uncoated W2N(001) in the tetragonal β-Mo2N structure type, ordered monolayer of the amine C18H39N (R-NH2 → RNH2*, R = octadecyl), 5.46 molecules per square nanometre, with 1 in the computational cell by BEEF-vdW on rev-vdW-DF2 geometries (remark: this kind of calculation missed its lab check; such changes were mostly too negative; its size may be too small, as electrons can leak through the layer) -> work function change upon coating -2.33 eV
adsorbate-free Ta(110) surface, ordered monolayer of the alkyne C14H26 (R-C≡CH → RCC* + ½ H2, R = dodecyl), 3.72 molecules per square nanometre, with 2 in the computational cell by r2SCAN+rVV10 on rev-vdW-DF2 geometries (remark: this kind of calculation missed its lab check; such changes were mostly too negative) -> work function change upon coating -1.14 eV
adsorbate-free Al(111) surface, ordered monolayer of the carboxylic acid C7HF5O2 (R-COOH → RCOO* + ½ H2, R = pentafluorophenyl), 2.9 molecules per square nanometre, with 1 in the computational cell by optB88-vdW on rev-vdW-DF2 geometries (remark: this kind of calculation missed its lab check; such changes were mostly too negative; noisy by about 0.05 eV; a thicker slab binds a little more weakly) -> work function change upon coating 0.11 eV
rutile SnO2, clean (110) surface, ordered monolayer of the sulfonic acid C6H6O3S (R-SO3H → RSO3* + H*, R = phenyl, H* on a surface anion), 4.66 molecules per square nanometre, with 2 in the computational cell by optB88-vdW on rev-vdW-DF2 geometries (remark: this kind of calculation missed its lab check; sensitive to the slab's thickness; such changes were mostly too negative; not every molecule is bonded to the surface) -> coating-induced work function change Δφ from the vacuum level shift under flat-band conditions -2.01 eV
bare Ir(111), ordered monolayer of the phosphonic acid C6H7O3P (R-PO(OH)2 → RPO3* + H2, R = phenyl), 4.49 molecules per nm², 2 per cell by r2SCAN+rVV10 on rev-vdW-DF2 geometries (remark: this kind of calculation missed its lab check; such changes were mostly too negative) -> work function change upon coating -1.92 eV
uncoated RuAl(110) substrate, ordered monolayer of the phosphonic acid C11H23O3P (R-PO(OH)2 → RPO3H* + ½ H2, R = undec-10-enyl), 3.99 molecules per square nanometre, with 1 in the computational cell by BEEF-vdW on rev-vdW-DF2 geometries (remark: this kind of calculation missed its lab check; r2SCAN+rVV10's magnetism here may be an artefact; such changes were mostly too negative) -> work function change upon coating -0.72 eV
adsorbate-free Rh(111) surface, ordered monolayer of the phosphonic acid C10H6F17O3P (R-PO(OH)2 → RPO3* + H2, R = 1H,1H,2H,2H-perfluorodecyl), 2.3 molecules per square nanometre, with 1 in the computational cell by rev-vdW-DF2 (remark: this kind of calculation missed its lab check; such changes were mostly too negative) -> work function change upon coating 0.41 eV
uncoated TiN(100) substrate, ordered monolayer of the thiol C6H5F9S (R-SH → RS* + ½ H2, R = 1H,1H,2H,2H-perfluorohexyl), 2.8 molecules per square nanometre, with 1 in the computational cell by optB88-vdW on rev-vdW-DF2 geometries (remark: this kind of calculation missed its lab check; such changes were mostly too negative; noisy by about 0.05 eV) -> work function change upon coating 1.45 eV
adsorbate-free Pt(111) surface, ordered monolayer of the carboxylic acid C13H10O2 (R-COOH → RCOO* + ½ H2, R = biphenyl-4-yl), 3.75 molecules per square nanometre, with 1 in the computational cell by r2SCAN+rVV10 on rev-vdW-DF2 geometries (remark: this kind of calculation missed its lab check; such changes were mostly too negative) -> work function change upon coating -1.99 eV
adsorbate-free Ag(111) surface, ordered monolayer of the phosphonic acid C7H9O3P (R-PO(OH)2 → RPO3H* + ½ H2, R = benzyl), 3.97 molecules per square nanometre, with 2 in the computational cell by r2SCAN+rVV10 on rev-vdW-DF2 geometries (remark: this kind of calculation missed its lab check; such changes were mostly too negative) -> work function change upon coating -0.43 eV
bare CoSi2(111), ending in a Si-Co-Si trilayer, ordered monolayer of the thiol C12H26S (R-SH → RS* + ½ H2, R = dodecyl), 3.28 molecules per square nanometre, with 2 in the computational cell by optB88-vdW on rev-vdW-DF2 geometries (remark: this kind of calculation missed its lab check; such changes were mostly too negative; noisy by about 0.05 eV) -> work function change upon coating -1.52 eV
uncovered (10-10) surface of hexagonal wurtzite-type ZnO, ordered monolayer of the phosphonic acid C2H7O3P (R-PO(OH)2 → RPO3H* + H*, R = ethyl, H* on a surface anion), 3.98 molecules per square nanometre, with 2 in the computational cell by r2SCAN+rVV10 on rev-vdW-DF2 geometries (remark: this kind of calculation missed its lab check; such changes were mostly too negative; a proton has passed between the heads, so the equation gives their average form) -> coating-induced work function change Δφ from the vacuum level shift under flat-band conditions -0.14 eV